{"formula": "wurtzite GaN", "case": "interstitial Li atom adjacent to a Li dopant on a Ga site, charge state -1, Cs symmetry", "xc": "PBEsol at r2SCAN's lattice", "remark": "further local modes may be missing", "2nd shortest Li–N bond length at the defect [Å]": 1.900, "d_min(Li–N) at the defect [Å]": 1.850}